DFT results

Task: estimate the r2SCAN+rVV10 with HSE06 band edges result for the Mg(Sn) defect in chalcopyrite MgSnAs2 (in the growth regime where the defect forms most readily).
Answer: defect formation energy at mid-gap 1.54 eV

Task: estimate the r2SCAN with HSE06 band edges result for Zn vacancy in AgZn3InS5 (P1) (site 1a at 0.5 0.34 0.01, in the growth that favours it most) (remark: further charges may be stable).
Answer: defect formation energy at mid-gap 1.19 eV

Task: estimate the DFT (r2SCAN) result for the V(Si)–V(Si) complex in zinc-blende SiGe (ordered arrangement of the alloy atoms) (remark: v_Si–v_Si(0) can rearrange into a lower defect; v_Si–v_Si(-2) can rearrange into a lower defect; v_Si–v_Si can rearrange into a lower defect).
Answer: transition level ε(0/2-) measured from the VBM 0.42 eV

Task: estimate the CCSD(T) embedded in RPA+ result for N migration by the interstitial mechanism in SiC (3C, charge 0, unpaired electrons: 1) (remark: HSE06's own value at that k-point differs by 0.56 eV from that with the cell's usual sampling, so the defect's levels disperse or its state differs; The program warned of lost_moment; this method missed its lab check).
Answer: E_mig for diffusion in three dimensions 2.06 eV

Task: estimate the RPA+ on HSE06's orbitals result for the neutral V(O) defect in α-quartz germanium oxide (charge state 0) (remark: this method missed its lab check).
Answer: formation energy relative to ½ O2(g) 3.59 eV

Task: estimate the r2SCAN with HSE06 band edges result for B vacancy in RbBS3 (P21/c) (remark: further charges may be stable).
Answer: zero-phonon line energy E_ZPL for capture of an electron by the defect with charge 0 2.44 eV, dFC (electron capture, initial charge state 0) 0.71 eV, mean energy of the phonons coupled to electron capture by a center of charge 0 40 meV, lower bound to the Huang-Rhys S factor for electron capture at a centre in charge state 0 17.5, classical energy barrier to non-radiative electron capture by the defect in charge state 0 1.06 eV and peak emission energy Eem for electron capture at charge 0 (if radiative) 1.73 eV

Q: What does RPA+ on HSE06's orbitals give for vacancy-assisted diffusion of substitutional Ti on Zr sites in monoclinic zirconium oxide (charge state -4) (remark: this method missed its lab check)?
A: The activation energy for migration along [0 0 1] is 2.39 eV.

Q: What does r2SCAN+rVV10 give for RbHC4O4Cl6 (C2/c)?
A: The interlayer spacing in the crystal is 9.66 Å and the shortest distance between atoms in adjacent layers is 3.48 Å.

Q: What does DFT (r2SCAN) give for the (001) surface of SmCo2In (Pmma) (ending in In over Sm)?
A: The mean in-plane tensile surface stress is 0.5 N/m.

Q: What does r2SCAN with HSE06 band edges give for Al on Si's site in Al2Si2O7 (C2/c)?
A: The zero-phonon line energy E_ZPL for capture of an electron by the defect with charge 0 is 5.53 eV, the dFC (electron capture, initial charge state 0) is 1.20 eV, the mean energy of the phonons coupled to electron capture by a center of charge 0 is 82 meV, the lower bound to the Huang-Rhys S factor for electron capture at a centre in charge state 0 is 14.6, the classical energy barrier to non-radiative electron capture by the defect in charge state 0 is 3.90 eV and the peak emission energy Eem for electron capture at charge 0 (if radiative) is 4.33 eV.

Task: estimate the hybrid DFT (HSE06) result for the (110) surface plane of Hg2CdS3 (mercury cadmium sulfide) (Cmc21, #36) (top layer Hg2S2, then HgCdS2, from the bulk band edges).
Answer: ionization potential 5.63 eV

Task: estimate the DFT (r2SCAN) result for the neutral V(Y) defect in monoclinic double perovskite strontium yttrium niobate (Y-rich).
Answer: formation energy 12.64 eV